Calculated properties

Crystal & Space group & Method & √⟨v_F²⟩ [10⁵ m/s] & ħω_p,a [eV] & Intraband plasma frequency for b-axis polarisation [eV] & Plasma energy along the c direction [eV] \\
\hline
ZrTiNi$_{6}$ & P6$_{3}$/mmc & DFT (r2SCAN) & 3.70 & 2.43 & 2.43 & 2.47 \\
LaNi$_{2}$Pt$_{3}$ & P6/mmm & DFT (r2SCAN) & 3.54 & 3.68 & 3.68 & 3.85 \\
fluorite-type NiSi$_{2}$ & - & DFT (r2SCAN) & 7.34 & 5.46 & 5.46 & 5.46 \\